Calculated properties

1. mercury cadmium iron telluride (Hg$_{8}$Cd$_{3}$FeTe$_{12}$) (P1): r2SCAN+rVV10 magnetic moment per atom 0.0 Bohr magnetons per atom
2. rhombohedral NaSc3S4 (#166): r²SCAN magnetic moment per atom 0.0 Bohr magnetons per atom
3. strontium samarium aluminum oxide (SrSmAlO$_{4}$) (I4mm): r²SCAN (remark: 4f moments left out) magnetic moment per atom 0.0 Bohr magnetons per atom
4. MoGeSi (P4/nmm): r²SCAN magnetic moment per atom 0.0 Bohr magnetons per atom
5. intermetallic Fe$_{4}$Ni (Fmmm): r²SCAN magnetic moment per atom 2.3 Bohr magnetons per atom [experiment: Fe0.8Ni0.2 (alloy): saturation moment per atom = 2.22 μB]
6. intermetallic Hf$_{2}$MnAl$_{3}$ (R$\bar{3}$m): r²SCAN magnetic moment per atom 0.0 Bohr magnetons per atom
7. strontium tin selenide (SrSn$_{3}$Se$_{4}$) (R$\bar{3}$m): r2SCAN+rVV10 magnetic moment per atom 0.0 Bohr magnetons per atom
8. LaAu2In3 (C2/m): r²SCAN magnetic moment per atom 0.0 Bohr magnetons per atom
9. strontium hafnium nitride (SrHf$_{5}$N$_{7}$) (Cmcm): r²SCAN magnetic moment per atom 0.0 Bohr magnetons per atom
10. magnesium titanium tin oxide (Mg$_{4}$Ti$_{5}$SnO$_{16}$) (Cm): r2SCANh magnetic moment per atom 0.0 Bohr magnetons per atom
11. hexagonal antiperovskite Ba$_{3}$BiN: r2SCAN+rVV10 magnetic moment per atom 0.0 Bohr magnetons per atom
12. strontium zinc oxide (SrZn$_{2}$O$_{3}$) (Cmc2$_{1}$): HSEsol magnetic moment per atom 0.0 Bohr magnetons per atom
13. Ti$_{8}$V$_{15}$O$_{52}$(PO$_{4}$) (R3): r²SCAN magnetic moment per atom 0.0 Bohr magnetons per atom
14. Pb3TiO5 (P21): r2SCANh magnetic moment per atom 0.0 Bohr magnetons per atom
15. intermetallic RuBe$_{3}$ (I4/mmm): r²SCAN magnetic moment per atom 0.0 Bohr magnetons per atom
16. ZnGa7Al8Sb16 (P1): HSEsol magnetic moment per atom 0.0 Bohr magnetons per atom
17. Mg$_{3}$Co$_{3}$(AsO$_{4}$)$_{4}$ (P2$_{1}$/c): r2SCAN+U magnetic moment per atom 0.0 Bohr magnetons per atom
18. intermetallic HfCrCo (Amm2): r²SCAN magnetic moment per atom 0.7 Bohr magnetons per atom
19. lanthanum rhodium palladium germanide (LaRhPdGe$_{2}$) (P4/nmm): r²SCAN magnetic moment per atom 0.0 Bohr magnetons per atom
20. zirconium cobalt nitride (Zr$_{6}$Co$_{2}$N) (C2/m): r²SCAN (remark: the magnetic order is undecided) magnetic moment per atom 0.2 Bohr magnetons per atom
21. tin sulfide (Sn$_{3}$S) (Pmm2): r2SCAN+rVV10 magnetic moment per atom 0.0 Bohr magnetons per atom
22. LuTiO$_{3}$Br (C2/m): HSE magnetic moment per atom 0.0 Bohr magnetons per atom
23. Zn$_{2}$Ge$_{3}$O$_{8}$ (P4$_{3}$32): HSE magnetic moment per atom 0.0 Bohr magnetons per atom
24. calcium phosphide (CaP$_{3}$) (C2/m): HSE magnetic moment per atom 0.0 Bohr magnetons per atom